According to DFT (r2SCAN), Ca3LaInO4 [I4mm] has a mass density of 4.99 g/cm3, an energy relative to competing phases of 140 meV atom⁻¹, a cohesive energy per atom of 5.44 eV atom⁻¹ and a density of states at the Fermi energy of 0.09 per eV per atom.

According to r2SCAN+rVV10, InAl<sub>2</sub>Sb<sub>3</sub> [Imm2] has a mass density of 4.79 g/cm3, an energy relative to competing phases of 2 meV atom⁻¹ and a cohesive energy per atom of 3.31 eV atom⁻¹.

According to r2SCAN+rVV10, Ba<sub>3</sub>PdO<sub>4</sub> [I4/mmm] has a mass density of 6.78 g/cm3, an energy relative to competing phases of 77 meV atom⁻¹ and a cohesive energy per atom of 5.14 eV atom⁻¹.

At the r2SCAN+U level, MnSnGeO<sub>6</sub> [P-31c] shows a mass density of 6.25 g/cm3 and an energy relative to competing phases of 15 meV atom⁻¹.

At the r2SCAN+U level, CaNb2O6 [P-3] shows a mass density of 4.46 g/cm3 and an energy relative to competing phases of 36 meV atom⁻¹. As measured, CaNb2O6 (orthorhombic, Pbcn) has a density of 4.78 g/cm³ (single crystal, X-ray density, X-ray diffraction).

At the DFT (r2SCAN) level, Tm<sub>3</sub>O<sub>4</sub>F [R-3m] shows a mass density of 9.76 g/cm3 and an energy relative to competing phases of 53 meV atom⁻¹.

According to rev-vdW-DF2, IrAl<sub>2</sub> [Fm-3m] has a mass density of 8.08 g/cm3, an energy relative to competing phases of 89 meV atom⁻¹ and a density of states at the Fermi energy of 0.41 per eV per atom.

According to DFT (r2SCAN), Rb<sub>2</sub>CdGe [Cmcm] has a mass density of 3.95 g/cm3, an energy relative to competing phases of -19 meV atom⁻¹ and a cohesive energy per atom of 1.80 eV atom⁻¹.

At the DFT (r2SCAN) level, Sr<sub>2</sub>TaO<sub>4</sub> [I4/mmm] shows a mass density of 6.84 g/cm3, an energy relative to competing phases of 88 meV atom⁻¹, a cohesive energy per atom of 6.32 eV atom⁻¹ and a density of states at the Fermi energy of 0.26 per eV per atom.

At the DFT (r2SCAN) level, ordered Mg<sub>0.5</sub>Zn<sub>0.5</sub>GeAs<sub>2</sub> [P222<sub>1</sub>] shows a mass density of 4.70 g/cm3, an energy relative to competing phases of 16 meV atom⁻¹ and a cohesive energy per atom of 3.08 eV atom⁻¹.

According to DFT (r2SCAN), Cu<sub>12</sub>MgAl<sub>3</sub>S<sub>16</sub> [I-43m] has a mass density of 3.97 g/cm3, an energy relative to competing phases of 30 meV atom⁻¹, a cohesive energy per atom of 3.94 eV atom⁻¹ and a density of states at the Fermi energy of 0.75 per eV per atom.

At the DFT (r2SCAN) level, AlNb<sub>2</sub>O<sub>6</sub> [P4<sub>2</sub>/mnm] shows a mass density of 5.31 g/cm3, an energy relative to competing phases of 29 meV atom⁻¹ and a cohesive energy per atom of 6.68 eV atom⁻¹.